Calculated properties

Task: estimate the r2SCAN+rVV10 result for a lone F atom on free-standing graphene with a 90°-rotated C-C bond (Stone-Wales defect) (remark: bonds of the sheet break open; the atom probably desorbs more easily than it passes).
Answer: zero-point correction to the barrier to pass through the sheet from where it lands 0.02 eV

Task: estimate the r2SCAN+rVV10 result for one Br atom on free-standing graphene with a four-atom hole (one C and its three neighbours) whose 6 rim atoms each carry one H (remark: the atom probably desorbs more easily than it passes).
Answer: zero-point correction to the barrier to pass through the sheet from where it lands 0.02 eV